Computed values

crystal; symmetry; system; functional; result
gamma-ZrH; -; -; GGA-PBE; "density of states within about 0.2 eV of the Fermi level 0.542 states/eV per atom; mean Fermi velocity 3.537 10⁵ m/s"
Li2Pt7Pd7; C2, no. 5; -; GGA-PBEsol; "shortest distance from Pd to its first shell of neighbours 2.689 Å; longest distance from Pd to its first shell of neighbours 2.749 Å"
ordered Sn0.5Ge0.5; F-43m, no. 216; -; r²SCAN; volume 28.7 Å³/atom
WTiRu2O8; P2/m, no. 10; -0.75% uniaxial strain along [001]; r²SCAN; "lattice constant a 4.773 Å; lattice constant b 2.867 Å; lattice constant c 9.416 Å; density 7.242 g/cm³; mean distance to the nearest neighbour 1.945 Å; shortest distance from Ti to its first shell of neighbours 1.928 Å"